Computed values

hexagonal TaCo5 (P-62m), cell parameters taken from TaCu5 by MS-B86bl => density of states within about 0.2 eV of the Fermi level 1.156 states/eV per atom, spin polarisation near the Fermi level -40.43 %, largest spin moment on one atom 1.564 μB
PtNi2Ge4 (R-3m) by DFT (r2SCAN) => density of states within about 0.2 eV of the Fermi level 0.320 states/eV per atom
orthorhombic KLaAs (Imm2), under an applied pressure of 4 GPa by DFT (r2SCAN) => density of states within about 0.2 eV of the Fermi level 0.486 states/eV per atom
rhombohedral Y3C2 (R-3m), under an applied pressure of 5 GPa by DFT (r2SCAN) => density of states within about 0.2 eV of the Fermi level 0.321 states/eV per atom
B19 TiPd, +1% uniaxial deformation along [001] by SOGGA => density of states within about 0.2 eV of the Fermi level 1.148 states/eV per atom, mean Fermi velocity 2.998 10⁵ m/s, energy relative to the unstrained cell 0.670 meV/atom, uniaxial stress, positive in tension 1.914 GPa
tetragonal Mn3Co4Ga (P4/mmm) by SOGGA => density of states within about 0.2 eV of the Fermi level 0.703 states/eV per atom, spin polarisation near the Fermi level 87.20 %, largest spin moment on one atom 2.708 μB
tetragonal TaNb5Ir2 (P-4m2) by DFT-PBEsol => density of states within about 0.2 eV of the Fermi level 0.644 states/eV per atom
trigonal RuCu3Al6 (P3m1) by GAM => density of states within about 0.2 eV of the Fermi level 0.216 states/eV per atom